DFT results

interstitial F in the Ru(10-10) subsurface, fluorine overlayer of 10.1 atoms/nm² (7 per cell), most loosely bound atom at its most stable interstitial site 2.15–4.3 Å deep, others left adsorbed
functional: r2SCAN+rVV10 on rescaled rev-vdW-DF2 geometries
remark: the same calculation in rev-vdW-DF2 missed its lab check on pure metals
energy referenced to fluorine adsorbed on the surface: 5.82 eV

interstitial F in the subsurface of Co/Si-terminated CoSi(100), F in its lowest-energy position at 2.15–4.3 Å depth, 1.3 atoms nm⁻²
functional: rev-vdW-DF2
remark: this method missed its lab check on pure metals
energy referenced to fluorine adsorbed on the surface: 5.60 eV

subsurface interstitial F under the N-terminated ε-TaN(10-11) surface, fluorine overlayer of 4.8 atoms/nm² (4 per cell), most loosely bound atom at its most stable interstitial site 2.15–4.3 Å deep, others left adsorbed
functional: RPBE on rescaled rev-vdW-DF2 geometries
remark: the same calculation in rev-vdW-DF2 missed its lab check on pure metals
energy referenced to fluorine adsorbed on the surface: 3.52 eV

F absorbed interstitially beneath the Si-terminated (021) surface of C49 TiSi₂, axes a < c < b, the most weakly bound atom of an adsorbed layer of 4.9 F atoms/nm² (4 per cell), with the others left on the surface, most stable site up to 2.37 Å deep
functional: BEEF-vdW on rescaled rev-vdW-DF2 geometries
remark: the same calculation in rev-vdW-DF2 missed its lab check on pure metals; the real surface would probably be partly covered by its own adatoms; metastable, as a structure with a displaced host atom lies over 1 eV lower
energy referenced to fluorine adsorbed on the surface: 4.06 eV